First-principles data

Within DFT-HSE06, β-BaF₆Zr is found to have a lowest Γ-point phonon frequency excluding acoustic modes (imaginary reported as negative) of 37.98 cm^-1.

Within DFT-PBEsol, NbB3 (R-3m) (on the lattice of MoB3) is found to have a lowest Γ-point phonon frequency excluding acoustic modes (imaginary reported as negative) of 252.4 cm^-1.